Simulation summary

We ran r2SCAN+rVV10 on the short-circuited TiN(111)/Pca2_1-HfO₂(001)/TiN(111) heterostructure with each electrode terminated by its Ti plane (8 cation planes thick, rock-salt TiN strained to fit the film, abrupt single-domain model, polarization counted from cubic fluorite, with 1/2 O removed for each outermost cation at its top interface, polarized toward the top interface, planes counted from the interface that the polarization points away from) (remark: not checked against measurements) and found that its out-of-plane polar cation-anion offset in cation plane 2 is 0.25 Å, its out-of-plane polar cation-anion offset in cation plane 3 is 0.26 Å, its out-of-plane polar cation-anion offset in cation plane 4 is 0.26 Å, its out-of-plane polar cation-anion offset in cation plane 5 is 0.26 Å, its out-of-plane polar cation-anion offset in cation plane 6 is 0.25 Å and its out-of-plane polar cation-anion offset in cation plane 7 is 0.24 Å.